First-principles data

At the r2SCAN level, the (10-10) surface of Sc3As2S in P-3m1 (16.3 Å film) shows a specific surface energy of 1.9 J m⁻².
According to PET-MAD-S 1.6 (machine-learned potential), the (010) facet of Y3Ru2Ge4 in #12 (8.6-Å-thick slab) has a specific surface energy of 1.6 J m⁻².
At the SevenNet-0 (machine-learned potential) level, the (001) facet of NaReF6 in #225 (4.2-Å-thick slab) shows a specific surface energy of 0.1 J m⁻².
According to PET-OMat-S (machine-learned potential), the (010) surface of PtNiGe2 in P21/m (5.4 Å film) has a specific surface energy of 1.1 J m⁻².
At the LDA level, the (001) facet of baryte-type cesium permanganate (7.9-Å-thick slab) (remark: doubtful: it includes the strain energy of another functional's geometry) shows a specific surface energy of 0.2 J m⁻².
According to r2SCAN, the (010) surface of Sr2PdGe2 in C2/m (6.6 Å film) has a specific surface energy of 0.9 J m⁻².
At the MACE-MPA-0 (machine-learned potential) level, the (100) facet of Mn2CrGeN in #140 (5.2-Å-thick slab) (remark: doubtful) shows a specific surface energy of 1.5 J m⁻².
According to r2SCAN+D3(BJ)-ATM, the (100) facet of K3OBr in #127 (14.5-Å-thick slab) has a specific surface energy of 0.4 J m⁻².
At the SevenNet-0 (machine-learned potential) level, the (100) surface of ScAlO3 perovskite in Pnma (7.8 Å film) shows a specific surface energy of 1.4 J m⁻².
According to PBEsol, the (001) surface of AuSbS2 in P-1 (11.9 Å film) has a specific surface energy of 0.2 J m⁻².
According to r2SCAN, the (100) facet of HfAuN in #59 (9.2-Å-thick slab) has a specific surface energy of 1.7 J m⁻².
At the r2SCAN level, the (100) surface of TiNi3Al4 in I4/mmm (9.7 Å film) shows a specific surface energy of 1.9 J m⁻².